Calculated properties

Compound	Symmetry	Theory	Result
MgN2Ti	R-3m, No. 166	HSE06, on r2SCAN's cells	pressure derivative of the HSE06 energy gap -5.5 meV per GPa; volume deformation potential a_V of the HSE06 bandgap 1.19 eV
Fe3Pt2	I4/mmm, No. 139	r2SCAN	magnetization M 2.0 μB per atom
BaBi2Li4	R-3m, No. 166	the RPA on the bulk modulus (on r2SCAN's orbitals)	bulk modulus K calculated within the RPA 29.5 GPa
Ca3N3V	Cmcm, No. 63	r2SCAN	G-modulus 55 GPa; tensile modulus 138 GPa